Simulation summary

formula; case; theory; remark; result
the aqueous equilibrium [Fe(C2H6O7P2)(OH)(H2O)3] ⇌ [Fe(C2H5O7P2)(OH)(H2O)3]⁻ + H⁺; ligand, in any protonation state: 1-hydroxyethane-1,1-diphosphonate; ωB97M-V/C-PCM//B3LYP-D4 with no outer waters and a literature proton hydration energy; the same calculation in ωB97M-V/SMD missed its lab check; pK_a at 25 °C 3.0
the aqueous equilibrium [Hf(C2H5NO2)(OH)4(H2O)] ⇌ [Hf(C2H4NO2)(OH)4]⁻ + H2O + H⁺; ligand, in any protonation state: glycinate; ωB97M-V/SMD//B3LYP-D4 with 12 explicit outer waters plus a DLPNO-CCSD(T) correction found without them; "the same calculation in ωB97M-V/SMD missed its lab check; the method's mean absolute error on like measurements is 1.9 log units"; pK_a at 25 °C 5.4
[Pb(C3H4N2)(H2O)3]²⁺(aq) ⇌ [Pb(C3H4N2)(OH)(H2O)2]⁺(aq) + H⁺(aq); ligand, in any protonation state: imidazole; ωB97M-V/SMD//B3LYP-D4 with no outer waters and a literature proton hydration energy; "this method missed its lab check; the method's mean absolute error on like measurements is 4.1 log units"; "pK_a at 25 °C 6.0; ΔG°_rxn(25 °C) 34.4 kJ mol⁻¹"
aqueous-phase conversion of [Cr(HO2)2(H2O)4]⁺ to [Cr(HO2)2(OH)(H2O)3] with release of H⁺; ligand, in any protonation state: peroxide; r2SCAN-D4/SMD//B3LYP-D4 with 12 explicit outer waters; "the same calculation in ωB97M-V/SMD missed its lab check; the method's mean absolute error on like measurements is 2.6 log units"; pK_a at 25 °C 2.4
deprotonation of [Au(OH)(H2O)] to [Au(OH)2]⁻ and H⁺ in aqueous solution; -; ωB97M-V/SMD//B3LYP-D4 with no outer waters and a literature proton hydration energy; "this method missed its lab check; the method's mean absolute error on like measurements is 4.1 log units"; "pK_a at 25 °C 6.2; ΔG°_rxn(25 °C) 35.4 kJ mol⁻¹"